* HfZrO₄ [Pc, monoclinic], complex of tantalum at the hafnium position and aluminum at the zirconium position, polar orthorhombic phase, Hf and Zr in alternate (001) planes, charge +1, spin 1/2, about C1 symmetry, nucleus: Ta with 7 O at 1.93 to 2.22 Å, part of the defect, 3.25 Å from the atom with the most spin: PBEsol on HSE06 geometries (remark: transition-metal guests' couplings missed their lab check; a lower, rearranged state exists; the PAW potential made test molecules' isotropic parts too large; the isotropic part lacks core polarization) isotropic part a_iso of the ¹⁸¹Ta hyperfine tensor -5.78 MHz
* baddeleyite (ZrO₂), complex of the hydrogen interstitial and tantalum at the zirconium position, charge +1, spin 1/2, about C1 symmetry, nucleus: Ta with 7 O at 2.06 to 2.20 Å and 1 H at 2.36 Å, part of the defect and with the most spin: PBEsol on HSE06 geometries (remark: transition-metal guests' couplings missed their lab check; this charge is never the stable one; much of the isotropic part may be the PAW potential's error; the PAW potential made test molecules' isotropic parts too large; the orbital term is left out, and may be large; the isotropic part lacks core polarization) isotropic part a_iso of the ¹⁸¹Ta hyperfine tensor -235 MHz
* HfO₂ [Pca2₁, orthorhombic], complex of yttrium at the hafnium position and tantalum at the hafnium position, charge +1, spin 1/2, about C1 symmetry, nucleus: Ta with 7 O at 1.92 to 2.25 Å, part of the defect, 4.84 Å from the atom with the most spin: PBEsol on HSE06 geometries (remark: transition-metal guests' couplings missed their lab check; the PAW potential made test molecules' isotropic parts too large; the electron may be partly the host's own; the isotropic part lacks core polarization) isotropic part a_iso of the ¹⁸¹Ta hyperfine tensor 0.62 MHz